Simulation summary

compound & space group & system & functional & remark & surface energy [J/m2] \\
\hline
Bi1 N2 S1 Ti4 & P$\bar{6}$m2 & (11$\bar{2}$0) facet, film thickness 6.4 Å & r2SCAN+SOC & doubtful: it includes the strain energy of another functional's geometry & 1.41 \\
Na4TlI5 & Immm & (010) surface, 13.2 Å film & PET-MAD-S 1.6+D3(BJ) (machine-learned potential) & - & 0.17 \\
Hf5ZrRu6 & Cmmm & (010) surface, 6.8 Å film & HSE06 & doubtful: it includes the strain energy of another functional's geometry & 2.71 \\
In$_2$S$_3$ (indium sulfide) & Imm2 & (1 1 0) facet, film thickness 11.2 Å & r2SCAN+rVV10 & doubtful: it includes the strain energy of another functional's geometry & 0.54 \\